Simulation summary

Si₁₀Te₉₀ glass (at.%) | r2SCAN+rVV10 (remark: a learned potential made the glass) | dens.: 5.342 g/cm³ | E: 17.9 GPa | average CN: 2.36 | energy of formation: 0.0931 eV atom⁻¹